Calculated properties

At the HSE06-D3(BJ)//r2SCAN+rVV10 with a ωB97M-V cluster correction level, the reaction O-SnBr3* + H2O → O-SnBr2(OH)* + HBr (co-reactant's ligand exchange; following O-H* + SnBr4 → O-SnBr3* + HBr; the grafted Sn is bonded to one O of the surface) on α-cristobalite SiO2(101) with 4.9 single silanols per nm² (1.63 nm² cell) (remark: not checked against measurements) shows an adsorption energy E_ads of the reactant (negative = exothermic) of -0.95 eV, an E_rxn (non-interacting reactants to non-interacting products) of 0.59 eV, a reaction energy from isolated reactants to adsorbed products (before desorption) of 0.18 eV and a desorption energy of the gas-phase product of 0.41 eV.

At the PBEsol on r2SCAN+rVV10 geometries level, an MFM capacitor at 0 V (ferroelectric: Pca21 Hf0.5Zr0.5O2 (111), both electrodes: Ir (111)) (6 cation planes thick, ordered alloy, fcc Ir strained to fit the film, abrupt single-domain model, polarization counted from cubic fluorite, with 1/2 O removed and 1/2 F added for each outermost cation at its top interface) (remark: not checked against measurements; such voltages were far off in lab checks, mostly with the wrong sign) shows a built-in voltage (Φ_Bn,top − Φ_Bn,bottom)/q at D = 0 of -0.20 V.

At the r2SCAN ΔSCF level, a Zn atom (neighbours O at 1.87, 1.95, 2.17 and 2.27 Å; nearest metal Ga at 3.14 Å; 3.82 Å from the defect) at an O vacancy (charge +2; the missing O was bonded to 3 In and 1 Ga; nearest metals In at 2.0 Å, In at 2.2 Å, Ga at 2.4 Å, In at 2.8 Å and Zn at 3.6 Å) in low-density a-InGaZnO4 (ρ = 4.75 g/cm³) (remark: not checked against measurements; a learned potential made the glass; includes a lasting rearrangement of the glass; without the cell's charged background, about 0.2 eV higher per unit of positive charge) shows a Zn 2p XPS binding energy shift vs. the mean over Zn atoms in the defect-free film of 0.11 eV.

According to binary-encounter-Bethe (BEB) theory on G0W0 levels//ωB97X-D3(BJ), gaseous MoCpH(CO)3 (name: tricarbonyl(cyclopentadienyl)hydridomolybdenum) (remark: not checked against measurements) has an ionization rate constant K_iz for Maxwellian electrons at T_e = 2 eV of 1.1e-15 m³/s, an ionization rate constant K_iz for Maxwellian electrons at T_e = 3 eV of 7e-15 m³/s, an ionization rate constant K_iz for Maxwellian electrons at T_e = 5 eV of 3.9e-14 m³/s and an ionization rate constant K_iz for Maxwellian electrons at T_e = 10 eV of 1.9e-13 m³/s.

At the one-shot HSE06 on r2SCAN+rVV10 orbitals and geometries level, a free-standing (001) film of 6 cation layers cut from monoclinic (P21/c) ZrO2 (2×1 cell, bare, doped with 1 Nb for Zr and 1 N for O per 54 Å² cell, dopants in the second cation layer) (remark: the same calculation in r2SCAN+rVV10 missed its lab check) shows a segregation energy from the film center, negative if favorable of -0.240 eV per Nb.

At the r2SCAN+rVV10 level, polar orthorhombic (Pca21) HfO2 with La on 6.25% of the cation sites and compensating vacancies on 1.56% of the O sites ((001)-oriented film at 0% epitaxial strain, biaxial, one Hf30La2O63 special quasirandom structure, uniform switching in which polar layers become spacers and vice versa) shows an average relative displacement of anions and cations on polarization reversal of 0.523 angstrom and a Z* of an anion averaged over its travel of -1.94 e.

At the r2SCAN ΔSCF level, a Ga atom (neighbours O at 1.87, 1.96, 1.97, 1.98 and 2.05 Å; nearest metal In at 3.04 Å; 3.98 Å from the defect) at an O vacancy (charge +2; the missing O was bonded to 4 In; nearest metals In at 2.0 Å, In at 2.3 Å, In at 2.3 Å, In at 2.4 Å and Ga at 3.8 Å) in amorphous 2:3:1 indium-gallium-zinc oxide (remark: not checked against measurements; a learned potential made the glass; includes a lasting rearrangement of the glass; without the cell's charged background, about 0.2 eV higher per unit of positive charge) shows a Ga 2p XPS binding energy shift vs. the mean over Ga atoms in the defect-free film of 0.36 eV.

According to r2SCAN+rVV10//rev-vdW-DF2, the reaction AlHF* → AlH* + F* on Al-terminated NiAl(100) (remark: the same calculation in rev-vdW-DF2 missed its lab check) has a reaction barrier measured from the adsorbed reactant of 0.54 eV.

At the LAK on r2SCAN geometries level, an O atom (bonded to 3 In; 3.14 Å from the defect) at an O vacancy with one H 3.4 Å away (charge -1; as H on metal; the missing O was bonded to 3 In and 1 Zn; the metals nearest to the vacant site are Ga at 1.6 Å, In at 1.7 Å, In at 2.4 Å, Zn at 3.0 Å and In at 3.6 Å) in amorphous 2:1:1 indium-gallium-zinc oxide (remark: such values missed their lab check; a learned potential made the glass; metals trap two of the electrons, and in HSE06 such forms are almost never as stable as charge +1) shows a NQCC C_Q for ¹⁷O of 3.60 MHz.

At the PBE0-D3(BJ)//ωB97X-D3(BJ) level, gaseous MoCl5(hmds) (name: (bis(trimethylsilyl)amido)pentachloromolybdenum) (remark: not checked against measurements; an electronic state is unsure) shows an ionization energy without geometry relaxation of 9.17 eV.

At the r²SCAN level, InGaZnO4 in the R3m structure with 11.1% Tl occupancy of the Zn positions (dopant density 1.4×10²¹ cm⁻³) (non-SOC calculation, crystal with distinct Ga and Zn layers, ordered array of charge-neutral dopants, undoped lattice constants from r2SCAN) (remark: the same calculation in HSE06 missed its lab check) shows a theoretical doping-induced band gap change between the host-like band edges of -0.195 eV.

According to r²SCAN, a Ga atom (bonded to 5 O; 2.01 Å from the defect) at an O vacancy (charge +2; the missing O was bonded to 2 In and 1 Ga; nearest metals Ga at 2.0 Å, In at 2.3 Å, In at 2.5 Å, Ga at 2.7 Å and In at 3.0 Å) in amorphous In-Ga-O with In:Ga = 2:1 (remark: not checked against measurements; a learned potential made the glass; without the cell's charged background, about 0.2 eV higher per unit of positive charge; with the core hole its sign may differ) has a Ga 1s binding energy shift without final-state effects, relative to the Ga average in the defect-free film of -0.41 eV and a ΔE_B(Ga 1s, initial state) with respect to the same site in the defect-free cell of -0.09 eV.